ordered ZnS0.125Se0.5Te0.375 (Pm), neutral Zn vacancy (site 6 of 8), 32-atom supercell, referenced to the pure elements
functional: PBEsol
remark: doubtful
formation energy: 2.66 eV

La3SO3 (R-3), neutral S vacancy, supercell size: 28 atoms
functional: r2SCAN
mean outward shift of the defect site's first shell of neighbours: -0.012 Å
largest shift of a host atom: 0.025 Å

La2SeSTe4, neutral La vacancy (next to 4 S, 1 Se and 4 Te) in a sheet, 32-atom cell
functional: HSE06
density of states within about 0.4 eV of the Fermi level: 0.283 states/eV per atom

ZrTiSnS6 (R3), two-dimensional structure, 2 monolayers
functional: HSE06+D3(BJ)
remark: doubtful: the cells may differ in a second way, such as a distortion that only some of them made, so their differences needn't come from the stated change
calculated band gap: 1.32 eV

ZrSb (Cmcm)
functional: HISS
density of states within about 0.4 eV of the Fermi level: 0.442 states/eV per atom

HfNi9Si2 (P4/mmm), neutral Si vacancy, 48-atom cell
functional: r²SCAN+SOC
density of states within about 0.4 eV of the Fermi level: 0.712 states/eV per atom

ZrCuSn (P-6m2), As substituting for Sn, 1 out of 12
functional: PET-OMAD-S (machine-learned potential)
substitution energy: -0.53 eV

PdAu (Pmma), neutral Pd vacancy, 32-atom supercell, Au-rich conditions
functional: HSE06
remark: doubtful: it includes the strain energy of another functional's geometry
formation energy: 0.76 eV

Pd2AuCuSn4 (P-3m1), (11-20) face, film thickness 10.3 Å
functional: r2SCAN
density of states within about 0.2 eV of the Fermi level: 0.453 states/eV per atom

ordered W0.5Mo0.5S1.5Se0.5, two-dimensional structure
functional: PBEsol
remark: doubtful
electron affinity: 3.79 eV

TiSn2S2Se4 (C2/m), two-dimensional structure, 1L nanosheet
functional: r²SCAN+SOC
electron affinity: 5.70 eV

Ca3Ag2Zn (Cmmm)
functional: v2-sregTM
density of states within about 0.2 eV of the Fermi level: 0.795 states/eV per atom

CaMg5P4 (P-3m1), (11-20) face, film thickness 4.2 Å
functional: LDA
electron affinity: 3.39 eV

GaBNP, Zn substituting for Ga in a sheet, 1 in 8
functional: r2SCAN
remark: doubtful: the moment doesn't fit the electron count, so bands are partly filled on this k-mesh
net spin moment of the cell: 0.778 μB
largest spin moment on one atom: 0.135 μB

TaAu4 (I4/mmm)
functional: r2SCAN
volume: 17.5 Å³/atom

Ti4SnBiN2 (P-6m2)
functional: MACE-MPA-0 (machine-learned potential)
bulk modulus: 125 GPa